Simulation summary

Crystal  Space group  Method  Bulk modulus [GPa]
hexagonal Ag3As2O6  P63/mcm  r2SCAN meta-GGA  123